DFT results

Pd2Sb (space group #36) / r2SCAN / minimum palladium–antimony bond distance d_min: 2.63 Å
NbPt2Se3 (space group #11) / r2SCAN+rVV10 / minimum platinum–selenium bond distance d_min: 2.46 Å / minimum niobium–selenium bond distance d_min: 2.52 Å
bismuth selenite (space group #14) / r2SCAN / minimum selenium–oxygen bond distance d_min: 1.70 Å / minimum bismuth–oxygen bond distance d_min: 2.25 Å
InZrI6 (space group C2) / r2SCAN+rVV10 / minimum zirconium–iodine bond distance d_min: 2.87 Å / minimum indium–iodine bond distance d_min: 3.01 Å
BaYFe2O5 (space group P4/mmm) / r2SCAN+U / minimum iron–oxygen bond distance d_min: 1.99 Å / minimum yttrium–oxygen bond distance d_min: 2.42 Å / minimum barium–oxygen bond distance d_min: 2.78 Å
Bi8Se7 (space group P-3m1) / r2SCAN+rVV10 / minimum bismuth–selenium bond distance d_min: 2.87 Å / dNN(Bi–Bi): 3.00 Å
cubic LaMn7O12 / r2SCAN / minimum manganese–oxygen bond distance d_min: 1.94 Å / minimum lanthanum–oxygen bond distance d_min: 2.65 Å
MgN6Zr5 (space group #12) / r2SCAN / minimum magnesium–nitrogen bond distance d_min: 2.23 Å / minimum zirconium–nitrogen bond distance d_min: 2.26 Å
ordered Ag2Te0.5Se2.5 (space group #87) / r2SCAN / minimum silver–selenium bond distance d_min: 2.73 Å / minimum tellurium–selenium bond distance d_min: 2.78 Å
InTaCl6 (space group R-3m) / r2SCAN+rVV10 / minimum tantalum–chlorine bond distance d_min: 2.35 Å / minimum indium–chlorine bond distance d_min: 3.43 Å
GaAlO3 (space group R32) / r2SCAN / minimum aluminum–oxygen bond distance d_min: 1.87 Å / minimum gallium–oxygen bond distance d_min: 1.91 Å
In3AsTe3 (space group Cm) / r2SCAN+rVV10 / minimum indium–arsenic bond distance d_min: 2.63 Å / minimum indium–tellurium bond distance d_min: 2.72 Å
AsEuPt (space group #109) / r2SCAN / minimum platinum–arsenic bond distance d_min: 2.46 Å / minimum europium–arsenic bond distance d_min: 3.22 Å
Ca2Cu (space group #62) / r2SCAN+rVV10 / dNN(Cu–Cu): 2.46 Å / minimum calcium–copper bond distance d_min: 2.97 Å
spinel zinc thiochromite / r2SCAN / minimum zinc–sulfur bond distance d_min: 2.33 Å / minimum chromium–sulfur bond distance d_min: 2.41 Å
dicalcium ruthenate (space group #61) / r2SCAN / minimum ruthenium–oxygen bond distance d_min: 1.96 Å / minimum calcium–oxygen bond distance d_min: 2.28 Å